Computed values

Sr₂PtCd₃Ga₄ (space group #115) | r2SCAN+SOC | density of states within about 0.2 eV of the Fermi energy: 0.414 states/eV per atom
NpAu₂Ge₂ (space group #139), +0.75% [100] uniaxial strain | DFT-r2SCAN (remark: not the ground state; doubtful: the cells may be in different spin or electronic states, so their differences needn't come from the stated change) | density of states within about 0.2 eV of the Fermi energy: 1.275 states/eV per atom | spin polarization around the Fermi energy: 80.16 % | largest single-site spin moment (m_max): 3.927 Bohr magnetons | energy relative to the unstrained structure: 74.63 meV/atom | uniaxial normal stress (compression negative): 0.690 GPa
Ag₉InSn₂ (space group #187), (0001)-plane biaxial strain: +1.5% | PET-OMat-S (machine-learned potential) | energy relative to the unstrained structure: 2.875 meV/atom | mean in-plane stress σ∥ (positive = tensile): 1.245 GPa
LaAuZn (space group #62) | AM05 | calculated VBM–CBM gap: 0.00 eV